DFT results

When Mg₄SSe₃ (space group Pm-3m) (uniaxial strain ε = -0.5% along [001]) is calculated with PET-OMat-S (machine-learned potential), the total energy per atom referenced to zero strain is 0.160 meV per atom and the uniaxial stress (tension positive) is -0.521 GPa. We ran r2SCAN on Nb₄SiGeC₂ (space group P-6m2) and found that its D(E) averaged from about 0.2 eV below to about 0.2 eV above E_F is 0.342 states/eV per atom.